Compound, Symmetry, System, Functional, Adsorption energy of H on an anion [eV]
Sr3V5O12, Ia-3d, (110) surface, r²SCAN+U, -0.29
TaVO5, Pnma, (100) surface, DFT (r2SCAN), -0.08
CoSc₉Ga₂Ta₃Nb₉O₄₈(010) surface, #1, -, DFT (r2SCAN), -1.51
β-MnO2, P42/mnm, "(110) surface, on: anion", r²SCAN+U, -2.50